First-principles data

Formula, Symmetry, Functional, n-type DOS effective mass [m0], Effective DOS Nc (T = 300 K) [cm^-3], Energy separation to the next conduction band of the same spin [eV], Separation between the spin-up and spin-down conduction band minima [eV], Effective hole mass for density of states calculations [m0], Valence band effective density of states Nv at 300 K [cm^-3]
Eu2OsH6, Fm-3m, r²SCAN, 1.7, 5.6e+19, 0.15, 0.13, 37, 5.7e+21